DFT results

* MgBa (Imma): r2SCAN R at λ = 450 nm 56 %, R at λ = 550 nm 51 %, R at λ = 633 nm 52 %, R at λ = 650 nm 53 %
* RhPdTe6 (R-3): r2SCAN+rVV10 R at λ = 450 nm 66 %, R at λ = 550 nm 65 %, R at λ = 633 nm 68 %, R at λ = 650 nm 68 %
* ScRhSn4 (I4/mcm): r2SCAN R at λ = 450 nm 51 %, R at λ = 550 nm 54 %, R at λ = 633 nm 55 %, R at λ = 650 nm 54 %
* SnCdLi2 (F-43m): r2SCAN R at λ = 450 nm 60 %, R at λ = 550 nm 52 %, R at λ = 633 nm 51 %, R at λ = 650 nm 52 %
* Hf4CN (Imma): r2SCAN R at λ = 450 nm 48 %, R at λ = 550 nm 48 %, R at λ = 633 nm 49 %, R at λ = 650 nm 49 %
* AlGa3Zn3 (R-3): r2SCAN R at λ = 450 nm 90 %, R at λ = 550 nm 89 %, R at λ = 633 nm 88 %, R at λ = 650 nm 88 %
* AlHf2C (R-3m): r2SCAN R at λ = 450 nm 47 %, R at λ = 550 nm 49 %, R at λ = 633 nm 49 %, R at λ = 650 nm 49 %
* PtCo (Pmma): r2SCAN R at λ = 450 nm 62 %, R at λ = 550 nm 66 %, R at λ = 633 nm 68 %, R at λ = 650 nm 68 %